Relaxed structures from a DFT study of the reaction Si-H* + Zr(NMe2)4 → Si-Zr(NMe2)3* + HNMe2 (ligand exchange on a hydrogen-ended surface) on Si(111), with one H on each top Si atom

They can include metastable forms, forms that only their symmetry keeps from distorting, and reference structures, such as a clean host or a free molecule. Many lattices were held, and may come from another functional. Learned potentials proposed many of the starting structures, and made any amorphous part.

A slab (6 C, 35 H, 3 N, 54 Si and 1 Zr atoms), relaxed in r2SCAN+rVV10 with the first 27 atoms held:
99
Lattice="11.531 0 0 -5.7655 9.9861 0 0 0 30" pbc="T T F"
H 1.922 1.11 6
H 5.765 1.11 6
H 9.609 1.11 6
H 0 4.438 6
H 3.844 4.438 6
H 7.687 4.438 6
H -1.922 7.767 6
H 1.922 7.767 6
H 5.766 7.767 6
Si 1.922 1.11 7.496
Si 5.765 1.11 7.496
Si 9.609 1.11 7.496
Si 0 4.438 7.496
Si 3.844 4.438 7.496
Si 7.687 4.438 7.496
Si -1.922 7.767 7.496
Si 1.922 7.767 7.496
Si 5.766 7.767 7.496
Si 0 0 8.28
Si 3.844 0 8.28
Si 7.687 0 8.28
Si -1.922 3.329 8.28
Si 1.922 3.329 8.28
Si 5.766 3.329 8.28
Si -3.844 6.657 8.28
Si 0 6.657 8.28
Si 3.844 6.657 8.28
Si 0.004 0.001 10.628
Si 3.841 0.002 10.629
Si 7.691 0.013 10.625
Si -1.924 3.332 10.631
Si 1.923 3.324 10.628
Si 5.771 3.328 10.631
Si 3.854 6.65 10.624
Si -0.013 6.653 10.623
Si 7.684 6.654 10.631
Si -0.002 2.22 11.419
Si 3.848 2.219 11.422
Si 7.691 2.228 11.436
Si -1.932 5.545 11.431
Si 5.772 5.54 11.434
Si 1.919 5.552 11.38
Si -3.843 8.873 11.421
Si 0.006 8.877 11.384
Si 3.843 8.872 11.387
Si 1.915 5.552 13.715
Si 0.011 8.881 13.722
Si 3.846 8.868 13.726
Si -0.002 2.22 13.775
Si 3.85 2.219 13.779
Si 7.694 2.278 13.795
Si -1.974 5.523 13.788
Si 5.813 5.514 13.793
Si -3.842 8.872 13.778
Si 1.923 1.109 14.531
Si 5.79 1.104 14.503
Si 9.598 1.093 14.497
Si -0.005 4.457 14.492
Si 3.833 4.458 14.491
Si -1.896 7.762 14.491
Si 1.925 7.764 14.489
Si 5.755 7.75 14.502
Si 7.689 4.441 14.753
H 5.798 1.037 15.998
H 9.608 1.014 15.992
H 1.921 1.111 16.031
H 0.053 4.493 15.985
H 3.744 4.498 15.984
H -1.824 7.805 15.986
H 1.923 7.756 15.988
H 5.702 7.777 15.997
H -0.506 3.007 17.444
H 4.826 2.299 17.464
H 5.119 4.031 17.501
H -4.253 8.13 17.492
H 9.365 2.448 17.586
Zr 7.718 4.498 17.603
H -2.899 7.014 17.6
C -1.405 3.078 18.072
C 5.287 3.098 18.061
H 0.029 5.355 18.137
C -3.829 7.318 18.101
N -1.873 4.449 18.197
N 6.787 6.196 18.219
H 5.015 7.338 18.232
N 6.707 2.87 18.266
H 6.61 0.766 18.365
C -0.868 5.314 18.772
C 5.539 6.582 18.835
H -1.248 6.33 18.889
C 6.965 1.626 18.953
H 4.74 3.18 19.013
H 4.877 5.721 18.95
H 8.033 1.496 19.137
H -1.179 2.629 19.052
H -3.557 7.731 19.085
H -0.554 4.952 19.763
H 5.709 7.016 19.832
H 6.447 1.598 19.924

A slab (6 C, 35 H, 3 N, 54 Si and 1 Zr atoms), relaxed in r2SCAN+rVV10 with the first 27 atoms held:
99
Lattice="11.531 0 0 -5.7655 9.9861 0 0 0 30" pbc="T T F"
H 1.922 1.11 6
H 5.766 1.11 6
H 9.609 1.11 6
H 0 4.438 6
H 3.844 4.438 6
H 7.687 4.438 6
H -1.922 7.767 6
H 1.922 7.767 6
H 5.766 7.767 6
Si 1.922 1.11 7.496
Si 5.766 1.11 7.496
Si 9.609 1.11 7.496
Si 0 4.438 7.496
Si 3.844 4.438 7.496
Si 7.687 4.438 7.496
Si -1.922 7.767 7.496
Si 1.922 7.767 7.496
Si 5.766 7.767 7.496
Si 0 0 8.28
Si 3.844 0 8.28
Si 7.687 0 8.28
Si -1.922 3.329 8.28
Si 1.922 3.329 8.28
Si 5.766 3.329 8.28
Si -3.844 6.658 8.28
Si 0 6.658 8.28
Si 3.844 6.658 8.28
Si 7.689 0.01 10.63
Si 1.922 3.331 10.621
Si 5.775 3.331 10.632
Si 9.603 3.334 10.632
Si 7.685 6.648 10.632
Si -0.011 6.652 10.63
Si 3.852 6.651 10.63
Si -1.919 9.985 10.621
Si 5.764 9.984 10.621
Si -0.001 2.218 11.394
Si 3.846 2.219 11.393
Si 7.691 2.223 11.445
Si -1.929 5.545 11.445
Si 5.769 5.541 11.444
Si 1.92 5.552 11.401
Si -3.842 8.875 11.393
Si 0.005 8.874 11.399
Si 3.841 8.873 11.401
Si 0.003 2.214 13.736
Si 3.842 2.216 13.735
Si 1.917 5.545 13.747
Si -3.841 8.879 13.735
Si 0.004 8.879 13.745
Si 3.85 8.871 13.748
Si 7.692 2.271 13.809
Si -1.971 5.523 13.81
Si 5.811 5.515 13.809
Si 1.924 1.107 14.501
Si 5.765 1.115 14.496
Si 9.617 1.106 14.501
Si -0.006 4.43 14.498
Si 3.84 4.432 14.498
Si -1.921 7.771 14.498
Si 1.924 7.765 14.508
Si 5.777 7.762 14.497
Si 7.688 4.436 14.757
H 1.924 1.105 16.001
H 5.685 1.095 15.988
H 9.699 1.079 15.996
H 0.049 4.37 15.991
H 3.772 4.37 15.993
H 1.923 7.766 16.009
H 5.804 7.843 15.99
H -1.937 7.86 15.994
H 7.16 0.828 17.488
H -0.473 5.793 17.493
H 4.805 6.695 17.483
H 8.523 1.931 17.589
Zr 7.676 4.437 17.6
H 5.073 4.962 17.573
H -2.11 6.423 17.585
H 4.902 1.646 18.14
C 7.59 1.639 18.093
C -1.392 5.765 18.097
C 5.288 5.912 18.085
N 6.683 2.77 18.199
H -0.054 3.433 18.169
N -1.918 4.415 18.214
N 6.721 6.127 18.2
H 6.637 8.233 18.18
C 5.412 2.389 18.771
C -0.954 3.51 18.798
C 7.023 7.408 18.797
H -1.375 2.51 18.912
H 4.754 3.254 18.876
H -3.43 7.542 18.908
H 7.857 1.23 19.08
H 4.795 5.88 19.069
H -1.174 6.21 19.08
H 5.545 1.94 19.767
H -0.634 3.86 19.791
H 6.564 7.499 19.793

A slab (6 C, 35 H, 3 N, 54 Si and 1 Zr atoms), relaxed in r2SCAN+rVV10 with the first 27 atoms held:
99
Lattice="11.531 0 0 -5.7655 9.9861 0 0 0 30" pbc="T T F"
H 1.922 1.11 6
H 5.765 1.11 6
H 9.609 1.11 6
H 0 4.438 6
H 3.844 4.438 6
H 7.687 4.438 6
H -1.922 7.767 6
H 1.922 7.767 6
H 5.766 7.767 6
Si 1.922 1.11 7.496
Si 5.765 1.11 7.496
Si 9.609 1.11 7.496
Si 0 4.438 7.496
Si 3.844 4.438 7.496
Si 7.687 4.438 7.496
Si -1.922 7.767 7.496
Si 1.922 7.767 7.496
Si 5.766 7.767 7.496
Si 0 0 8.28
Si 3.844 0 8.28
Si 7.687 0 8.28
Si -1.922 3.329 8.28
Si 1.922 3.329 8.28
Si 5.766 3.329 8.28
Si -3.844 6.657 8.28
Si 0 6.657 8.28
Si 3.844 6.657 8.28
Si 3.847 -0.001 10.621
Si 7.691 0.011 10.63
Si 1.923 3.331 10.621
Si 5.776 3.331 10.632
Si 9.604 3.335 10.633
Si 3.853 6.649 10.631
Si 7.685 6.648 10.633
Si -0.009 6.653 10.63
Si 5.765 9.984 10.621
Si 0.001 2.219 11.392
Si 3.847 2.219 11.394
Si 7.692 2.226 11.447
Si -1.927 5.547 11.446
Si 5.771 5.541 11.449
Si 1.921 5.551 11.401
Si -3.842 8.875 11.392
Si 0.007 8.876 11.398
Si 3.843 8.871 11.399
Si 0.006 2.215 13.734
Si 3.845 2.216 13.736
Si 1.916 5.544 13.747
Si -3.841 8.879 13.733
Si 0.007 8.882 13.743
Si 3.852 8.867 13.744
Si 7.698 2.272 13.812
Si -1.968 5.526 13.81
Si 5.813 5.513 13.816
Si 1.926 1.108 14.5
Si 5.77 1.116 14.498
Si 9.622 1.101 14.495
Si -0.006 4.429 14.499
Si 3.838 4.431 14.499
Si -1.919 7.776 14.494
Si 1.926 7.765 14.507
Si 5.779 7.762 14.499
Si 7.695 4.437 14.761
H 1.924 1.107 16
H 5.691 1.094 15.991
H 9.715 1.066 15.989
H 0.046 4.362 15.992
H 3.758 4.367 15.993
H 1.924 7.768 16.007
H 5.805 7.847 15.992
H -1.934 7.874 15.988
H 7.274 0.84 17.439
H 5.12 4.921 17.535
H -0.452 5.829 17.463
H -2.094 6.447 17.535
H 4.827 6.652 17.466
H 8.617 1.965 17.587
Zr 7.716 4.436 17.606
C 7.683 1.64 18.073
C -1.369 5.814 18.069
C 5.306 5.867 18.068
H 4.997 1.593 18.164
N 6.757 2.752 18.208
N -1.884 4.467 18.24
N 6.731 6.098 18.225
H 6.641 8.203 18.247
H -0.012 3.499 18.292
C 5.5 2.343 18.793
H 4.828 3.195 18.908
C -0.929 3.6 18.89
C 7.012 7.366 18.857
H 7.952 1.207 19.049
H -1.348 2.604 19.044
H 4.788 5.809 19.038
H -1.153 6.298 19.035
H -3.445 7.499 19.001
H 5.653 1.892 19.785
H 6.525 7.434 19.842
H -0.639 4.002 19.874
